SrMnP2O8 (P-3), at 300 K
functional: r²SCAN+U
lattice thermal conductivity κL: 2.8 W m⁻¹ K⁻¹
lattice thermal conductivity κl in the absence of isotopic disorder: 2.8 W m⁻¹ K⁻¹
lattice thermal conductivity of a polycrystal with 100 nm grains: 2.5 W m⁻¹ K⁻¹
lattice heat diffusivity: 1.2 mm²/s
isochoric heat capacity per unit volume: 2.31 MJ/(m³ K)
heat-capacity-weighted anharmonic linewidth (% of frequency): 3.4

Sn4CaSr3O12 (Pm), conduction electrons
functional: HSE06 + spin-orbit coupling
largest ratio of power factor to scattering time at 300 K: 2.5 ×10¹⁰ W/(m K² s)
largest ratio of power factor to scattering time at 600 K: 6.9 ×10¹⁰ W/(m K² s)
largest ratio of power factor to scattering time at 900 K: 13 ×10¹⁰ W/(m K² s)

rock-salt barium monosulfide, conduction electrons
functional: r²SCAN + spin-orbit coupling
thermopower S with 1e+18 carriers/cm³ at 300 K: -503 uV/K
thermopower S with 1e+19 carriers/cm³ at 300 K: -307 uV/K
thermopower S with 1e+20 carriers/cm³ at 300 K: -130 uV/K
thermopower S with 1e+21 carriers/cm³ at 300 K: -33 uV/K

TiSr2O3F2 (P4/nmm), conduction electrons
functional: r²SCAN + spin-orbit coupling
thermopower S with 1e+18 carriers/cm³ at 900 K: -647 uV/K
thermopower S with 1e+19 carriers/cm³ at 900 K: -449 uV/K
thermopower S with 1e+20 carriers/cm³ at 900 K: -251 uV/K
thermopower S with 1e+21 carriers/cm³ at 900 K: -69 uV/K

zinc-blende indium monoantimonide
functional: HSE06 + spin-orbit coupling
undoped electrical conductivity over relaxation time at 300 K: 0.083 ×10¹⁸ per Ω m s
undoped electrical conductivity over relaxation time at 600 K: 0.47 ×10¹⁸ per Ω m s
undoped electrical conductivity over relaxation time at 900 K: 1.1 ×10¹⁸ per Ω m s

V3NiZn2O8 (C2)
functional: r²SCAN+U
isochoric specific heat capacity (298 K): 0.565 kJ/(kg K)

Fe13Ge3 (Pm-3m), at 300 K
functional: r2SCAN
remark: metallic, and in good metals electrons carry most of the heat; the lattice part leaves out scattering by electrons, so may be too high
electronic contribution to the thermal conductivity (WF law, PBEsol, 300 K): 24 W m⁻¹ K⁻¹
lattice thermal conductivity κL: 7.1 W m⁻¹ K⁻¹
lattice thermal conductivity κl in the absence of isotopic disorder: 7.2 W m⁻¹ K⁻¹
lattice thermal conductivity of a polycrystal with 100 nm grains: 6.1 W m⁻¹ K⁻¹
lattice heat diffusivity: 2.2 mm²/s
isochoric heat capacity per unit volume: 3.16 MJ/(m³ K)
heat-capacity-weighted anharmonic linewidth (% of frequency): 1.7

Ni2CaF6 (P-31m)
functional: r²SCAN+U
Ca-projected ⟨ωph⟩: 227 1/cm
Ni-projected ⟨ωph⟩: 238 1/cm
F-projected ⟨ωph⟩: 296 1/cm

PrRb2Cl5 (Pnma)
functional: r²SCAN and r²SCAN+rVV10
highest longitudinal-optic (LO) polar mode frequency: 257 1/cm

rock-salt sodium bromide (Fm-3m)
functional: r²SCAN+rVV10 and r²SCAN
frequency ω of the strongest infrared-active mode: 149 1/cm
infrared intensity IIR of the strongest IR-active phonon: 199 km/mol
sum of infrared (IR) band intensities: 199 km/mol
highest longitudinal-optic (LO) polar mode frequency: 214 1/cm
lab value: zone-centre LO phonon 209 cm⁻¹ (infrared reflectivity oscillator fit)

ordered inverse spinel magnesium orthostannate (P4122)
functional: r2SCAN
largest longitudinal piezoelectric stress constant: 0.00 C/m²
maximum longitudinal piezoelectric coefficient d33*: 0.0 pC/N
maximum shear piezoelectric response d_shear: 0.1 pC/N
abs(dh): 0.0 pC/N
maximum longitudinal g coefficient: 0.0 mV m/N
largest squared thickness coupling factor: 0.0 %

InB5O10H2 (C2), valence-band holes
functional: HSE06 + spin-orbit coupling
remark: The holes are so heavy that they may hop rather than move in bands, which the calculation assumes
thermopower S with 1e+18 carriers/cm³ at 600 K: 832 uV/K
thermopower S with 1e+19 carriers/cm³ at 600 K: 633 uV/K
thermopower S with 1e+20 carriers/cm³ at 600 K: 435 uV/K
thermopower S with 1e+21 carriers/cm³ at 600 K: 235 uV/K